Au<sub>2</sub>InSb (space group Pm) was studied in DFT-HSE06, where its theoretical band-gap energy equals 0.00 eV.

Within DFT-HSE06, InGa<sub>4</sub>Sb<sub>5</sub> (space group R3m) is found to have a theoretical band-gap energy of 0.45 eV.

Within r2SCAN+U+rVV10, NaMnSn2Cl8 (space group P2/m) is found to have a theoretical band-gap energy of 0.00 eV.

Cs2BeSiS4 (space group Fddd) was studied in DFT-HSE06, where its theoretical band-gap energy equals 4.42 eV.